Simulation summary

TaZrC2 in R3m, on the lattice of TaNbC2 / DFT (PBEsol) / resistivity from phonons at 300 K (in the basal plane) 33.80 μΩ cm / resistivity from phonons at 300 K (along c) 61.84 μΩ cm / electron-phonon coupling constant λ 0.705 / electrons' mean free path at 300 K 3.326 nm
cubic Ga$_{3}$AlAu$_{4}$Mg$_{4}$ in P$\bar{4}$3m / DFT (PBEsol) / bulk modulus 79 GPa
FeB-type HfSi in Pnma / DFT (r2SCAN) / energy of formation -0.9 eV per atom [experimental value: formation enthalpy = -34 kcal/mol (298 K, listed as formation energy)]
tetragonal CuNa$_{2}$RbS$_{2}$ in I4/mmm / PBEsol+D3(BJ) (remark: doubtful: the cell is unstable against strain in DFT) / elastic constant C11 41.96 GPa / elastic constant C12 14.60 GPa / elastic constant C13 26.89 GPa / elastic constant C33 59.92 GPa / elastic constant C44 -12.19 GPa